DFT results

We ran r2SCAN+rVV10 on the band of the Si-H stretch of SiH bonded to Ge and two Si (one mode per cell) at the reacting site after the step Cl* + H* → HCl(g) (at two bonded surface atoms (Si-Cl and Ge-H)) on otherwise H-terminated Si(110) (cell covering 1.3 square nanometres) (remark: not checked against measurements; this method's intensities are noisy on Si and Ge, and weak ones by twofold or more; the product may have lower forms) and found that its infrared intensity (per cell, field normal to the surface) is 5.2 km/mol.

We ran PBEsol on the band of the antisymmetric deformation of CH3 bonded to Si (4 modes per cell) at the reacting site after the step O-H* + O-SiMe2(NMe2)* → (O)2SiMe2* + HNMe2 (earlier: SiMe2(NMe2)2 binds at O-H and loses NMe2 as HNMe2) on amorphous SiO2 with 4.1 OH per nm² (1.5 nm² cell) (remark: not checked against measurements; one small patch, and a learned potential made the glass; the product may have lower forms) and found that its infrared intensity (per cell, field normal to the surface) is 5.1 km/mol.